Compound & Case & Theory & Remark & Lower limit of log10 of the uptake rate on H-terminated SiGe over that on SiO2 (250 °C) & Lower limit of log10 of the uptake rate on H-terminated SiGe over that on SiO2 (350 °C) & Upper limit of log10 of the uptake rate on H-terminated SiGe over that on SiO2 (250 °C) & Upper limit of log10 of the uptake rate on H-terminated SiGe over that on SiO2 (350 °C) \\
\hline
Si0.5Ge0.5(100)-(2×1), with one H on each dimer atom versus amorphous SiO2 with 4.1 OH per nm² & initial uptake of tricarbonyl(trimethylenemethane)ruthenium with no inhibitor, precursor at 10 Pa & transition-state theory on r²SCAN+rVV10 (no better than guessing on published processes) & this method missed its lab check on sticking probabilities; first steps on ideal surfaces, not a film's selectivity; one patch of a glass that a learned potential made; the limits are for a further step that takes 1 s or no time; the reference surface relaxed to a lower form; the slab has a lower form; this approach missed its lab check on selectivity; uptake on H-terminated SiGe is rough & -7.9 & -6.5 & -6.4 & -3.2 \\